{"formula": "CuTi2O2(PO4)2", "sg": "P21/c, monoclinic", "xc": "r2SCAN", "average electron effective mass [m_e]": 25.00}
{"formula": "Ba2Rh2Ga3", "sg": "C2/m, monoclinic", "xc": "r2SCAN", "5d-projected local density of states at the Fermi level per eV per barium atom": 0.42, "4d-projected local density of states at the Fermi level per eV per rhodium atom": 0.40, "4s-projected local density of states at the Fermi level per eV per gallium atom": 0.036, "4p-projected local density of states at the Fermi level per eV per gallium atom": 0.41}
{"formula": "Ca3Ga4", "sg": "Immm", "xc": "r2SCAN", "perceptual lightness L*": 78, "CIE a*": -2, "yellowness (b*)": 9, "CIELAB chroma": 9}
{"formula": "Sr12Bi4PN3", "sg": "Im-3m, cubic", "xc": "r2SCAN+rVV10", "bulk modulus B [GPa]": 44}